[PBEsol] Pt4PbGe6P6(31-42) in R-3, No. 148: electron work function = 4.5 eV
[Meep, on r²SCAN] Ta2WMoN2 in P4mm, No. 99: contrast for dense lines and spaces on the mask = 93.5 %, mask-induced best-focus difference between two pitches = 6.2 nm
[r²SCAN with the coupling to phonons] Ba7O6 in P-3m1, No. 164, spin-orbit: if heavy: γ (r2SCAN, with SOC correction if any) = 8.66 mJ/(mol K²)
[linear response in r²SCAN] ScTc2 in Fd-3m, No. 227, spin-orbit: if heavy: λ = 1.19
[DD-r²SCANH with spin-orbit coupling] barium hexafluoroplumbate in R-3, No. 148: calculated band-gap energy = 7.9 eV
[r2SCAN] Li2Mn3CoNi3Ga2Ge in Imm2: maximum local moment m_max = 3.60 Bohr magnetons, spontaneous magnetization = 1.01 T, magnitude of the spin polarization at the Fermi level = 0.00 %, min(E_non-FM) − EFM = 54.3 meV per magnetic atom
[r²SCAN, from the optical spectrum] Sr3Sc4O8 in R-3m, No. 166: intraband plasma energy ħω_p = 3.55 eV
[HSE06] Cs4Hg3ZnIn4Te12 in C2/c: calculated band-gap energy = 1.8 eV
[HSE06] WBe2C2 in P63/mmc, No. 194, spin-paired calculation: atomic volume = 8 A^3/atom
[r2SCAN] Na4Li8Sn3P in Pm-3m, No. 221: B0 = 29 GPa
[r2SCAN] SrMgCd2O4 in Pmn21, No. 31: ρ = 5.20 g/cm^3, energy relative to competing phases = 96 meV per atom, cohesive energy (E_coh) = 4.15 eV/atom
[r²SCAN's bands fitted to HSE06's (with spin-orbit coupling)] AgCuAl2Te4 in I-42m, No. 121, temperature: 600, bands: hse06, carriers: electrons, doping: 19: input bandgap (HSE06+SOC) = 1.30 eV